Computed values

* gas-phase reaction GaCl2(NEt2) → GaCl2(NHEt) + C2H4: r²SCAN-D4//PBE0-D3(BJ) (remark: not checked against measurements) ΔrH(298 K) 80.4 kJ/mol
* gas-phase ligand-exchange reaction SiH2I2 + Zn(C2H5)2 → SiH2ICH2CH3 + Zn(C2H5)I: ωB97M-V//ωB97X-D3(BJ) (remark: not checked against measurements) reaction enthalpy ΔHr (298 K) -119.9 kJ/mol, ΔGr at 1 bar and 100 °C -120.3 kJ/mol, ΔGr at 1 bar and 200 °C -120.6 kJ/mol, ΔGr at 1 bar and 300 °C -120.8 kJ/mol, ΔGr at 1 bar and 400 °C -121.1 kJ/mol
* vapor-phase oxidative addition reaction between Rh(acac)(CO) and NH3 yielding RhH(acac)(NH2)(CO), acac: acetylacetonate: ωB97M-V//ωB97X-D3(BJ) (remark: this method missed its lab check on transition metals' reaction enthalpies; a species has a lower, rearranged form) reaction enthalpy ΔHr (298 K) -28.4 kJ/mol, ΔGr at 1 bar and 100 °C 28.0 kJ/mol, ΔGr at 1 bar and 200 °C 43.1 kJ/mol, ΔGr at 1 bar and 300 °C 58.0 kJ/mol, ΔGr at 1 bar and 400 °C 72.7 kJ/mol
* gas-phase CH4 activation by W(CO)5 through oxidative addition to yield WH(CH3)(CO)5: PW6B95-D3(BJ)//ωB97X-D3(BJ) (remark: the same calculation in ωB97M-V missed its lab check on transition metals' reaction enthalpies) reaction enthalpy ΔHr (298 K) 59.2 kJ/mol
* gas-phase reaction iPr-dad → CH3CH(CH3)NCHCHNH + CH3CHCH2, iPr-dad: 1,4-diisopropyl-1,4-diazabutadiene: CCSD(T)//PBE0-D3(BJ) (remark: not checked against measurements) heat of reaction, ΔH, at 298 K 91.8 kJ/mol
* protonolysis channel of the gas-phase Al(CH3)2Cl + HN(CH3)2 reaction leading to Al(N(CH3)2)(CH3)2 + HCl: PBE0-D3(BJ)//ωB97X-D3(BJ) reaction enthalpy ΔHr (298 K) 76.1 kJ/mol
* addition reaction MoOF4 + CH3OH → Mo(CH3O)(OH)F4 in the gas phase: PBE0-D3(BJ)//ωB97X-D3(BJ) (remark: not checked against measurements) reaction enthalpy ΔHr (298 K) -3.1 kJ/mol
* gas-phase reaction Al(CH3CH(CH2)CH3)Cl2 → Al(CH3)Cl2 + CH3CHCH2: PBE0-D3(BJ) (remark: not checked against measurements) heat of reaction, ΔH, at 298 K 90.7 kJ/mol, ΔS at 298 K and 1 bar 173 J/(mol K)
* gas-phase reaction SiMe(OMe)3 + NH3 → SiMe(NH2)(OMe)2 + MeOH: ωB97M(2)//PBE0-D3(BJ) (remark: not checked against measurements) ΔrH(298 K) 48.7 kJ/mol
* the gas-phase oxidative addition Pt(CH3)2(CO) + HCl → PtH(CH3)2Cl(CO): r²SCAN-D4//ωB97X-D3(BJ) (remark: the same calculation in ωB97M-V missed its lab check on transition metals' reaction enthalpies; a species has a lower, rearranged form) reaction enthalpy ΔHr (298 K) -51.8 kJ/mol
* gas-phase reaction Al(CH3CH(CH2)CH3)2(CH2CHCH2) → Al(CH3CH(CH2)CH3)(CH2CHCH2)(CH3CHCH2) + CH3: CCSD(T)//PBE0-D3(BJ) (remark: not checked against measurements) heat of reaction, ΔH, at 298 K 321.3 kJ/mol
* the gas-phase reaction BiH2(NMe2) → BiH + HNMe2: CCSD(T)//PBE0-D3(BJ) (remark: not checked against measurements; spin-orbit coupling is treated only roughly) ΔrH(298 K) -18.1 kJ/mol
* gas-phase reaction CH2CHNCH2 → CH2CH + CH2N: RPBE//PBE0-D3(BJ) (remark: not checked against measurements) heat of reaction, ΔH, at 298 K 333.7 kJ/mol
* the gas-phase reaction V(iBu)4 → VH(iBu)3 + Me2C=CH2: PBE0-D3(BJ) (remark: not checked against measurements) ΔrH(298 K) 115.8 kJ/mol, reaction entropy change at 298 K, 1 bar 172 J/(mol K)
* gas-phase reaction CH2CHNH2 → CH2CHNH + H: CCSD(T)//PBE0-D3(BJ) heat of reaction, ΔH, at 298 K 368.7 kJ/mol
* the gas-phase reaction HCl + cyclo[OSiH2OSiH2] → HOSiH2OSiH2Cl, second reactant: a molecular model of a siloxane ring of two Si; surface modeled: silica: ωB97M-V//ωB97X-D3(BJ) (remark: not checked against measurements) reaction enthalpy ΔHr (298 K) -118.7 kJ/mol, ΔGr at 1 bar and 100 °C -81.6 kJ/mol, ΔGr at 1 bar and 200 °C -70.7 kJ/mol, ΔGr at 1 bar and 300 °C -59.7 kJ/mol, ΔGr at 1 bar and 400 °C -48.8 kJ/mol
* the gas-phase reaction ZnH2 + H2O → ZnH(OH) + H2: r²SCAN-D4//PBE0-D3(BJ) (remark: not checked against measurements) ΔrH(298 K) -44.5 kJ/mol
* gas-phase reaction dmbd → CH3C(CH2)C(CH2)CH2 + H, dmbd: 2,3-dimethylbutadiene: RPBE//PBE0-D3(BJ) (remark: not checked against measurements) heat of reaction, ΔH, at 298 K 349.8 kJ/mol
* gas-phase reaction HCl + SiH(NH2)3 → H2 + SiCl(NH2)3, second reactant: a molecular model of a hydride on nitride; surface modeled: silicon nitride: PW6B95-D3(BJ)//ωB97X-D3(BJ) (remark: not checked against measurements) reaction enthalpy ΔHr (298 K) -105.2 kJ/mol
* gas-phase reaction BiCl3 + H2O → BiCl2(OH) + HCl: PBE0-D3(BJ) (remark: not checked against measurements) ΔrH(298 K) 61.4 kJ/mol, reaction entropy change at 298 K, 1 bar 7 J/(mol K)
* gas-phase oxidative addition Ru(tmm)(CO)2 + SiH2Cl2 → Ru(SiH2Cl)(tmm)Cl(CO)2, tmm: trimethylenemethane: ωB97M-V//ωB97X-D3(BJ) (remark: this method missed its lab check on transition metals' reaction enthalpies) reaction enthalpy ΔHr (298 K) -34.0 kJ/mol, ΔGr at 1 bar and 100 °C 35.3 kJ/mol, ΔGr at 1 bar and 200 °C 54.4 kJ/mol, ΔGr at 1 bar and 300 °C 73.3 kJ/mol, ΔGr at 1 bar and 400 °C 92.2 kJ/mol
* gas-phase reaction SnF4 + H2O → SnF3(OH) + HF: CCSD(T)//PBE0-D3(BJ) (remark: not checked against measurements) ΔrH(298 K) 11.9 kJ/mol
* gas-phase reaction Ti(C5Me5)(OMe)3 + NH3 → Ti(NH2)(OMe)3 + C5Me5H: ωB97M(2)//PBE0-D3(BJ) (remark: not checked against measurements) ΔrH(298 K) 89.0 kJ/mol
* gas-phase reaction PH2Et → PH + C2H6: r²SCAN-D4//PBE0-D3(BJ) (remark: not checked against measurements) ΔrH(298 K) 185.1 kJ/mol
* gas-phase reaction Si(OtBu)4 → Si(OH)(OtBu)3 + Me2C=CH2: PBE0-D3(BJ) (remark: not checked against measurements) ΔrH(298 K) 70.9 kJ/mol, reaction entropy change at 298 K, 1 bar 210 J/(mol K)
* gas-phase reaction GaMe2(OiPr) → GaHMe2 + Me2CO: CCSD(T)//PBE0-D3(BJ) (remark: not checked against measurements) ΔrH(298 K) 125.7 kJ/mol
* the gas-phase protolysis Al(CH3)3 + N2H4 → Al(NH2NH)(CH3)2 + CH4: PBE0-D3(BJ)//ωB97X-D3(BJ) reaction enthalpy ΔHr (298 K) -98.3 kJ/mol
* gas-phase reaction H2O + SiF(OSiH3)3 → HF + Si(OH)(OSiH3)3, second reactant: a molecular model of a fluoride; surface modeled: silica: PBE0-D3(BJ)//ωB97X-D3(BJ) (remark: not checked against measurements) reaction enthalpy ΔHr (298 K) 38.1 kJ/mol
* gas-phase reaction Al(dmap)(CH3)2 → Al(dmap)(CH3) + CH3, dmap: 1-dimethylamino-2-propoxide: r²SCAN-D4//PBE0-D3(BJ) (remark: not checked against measurements) heat of reaction, ΔH, at 298 K 335.6 kJ/mol
* gas-phase abstraction Ta((CH3)3CN)(N(CH3)2)3 + H → Ta((CH3)3CN)(CH3NCH2)(N(CH3)2)2 + H2: r²SCAN-D4//ωB97X-D3(BJ) (remark: the same calculation in ωB97M-V missed its lab check on transition metals' reaction enthalpies) reaction enthalpy ΔHr (298 K) -72.6 kJ/mol
* gas-phase reaction Al(CH3)F2 → AlF + CH3F: ωB97M(2)//PBE0-D3(BJ) (remark: not checked against measurements) heat of reaction, ΔH, at 298 K 325.5 kJ/mol
* gas-phase reaction Co(CO)4 → Co(CO)3 + CO: r²SCAN+rVV10//PBE0-D3(BJ) (remark: the same calculation in ωB97M-V missed its lab check) heat of reaction, ΔH, at 298 K 155.6 kJ/mol